Crystal; Space group; Theory; Remark; top zone-centre optical mode [cm⁻¹]
ThCr2Si2-type LaCo2Si2; I4/mmm; r²SCAN; without LO-TO splitting; 380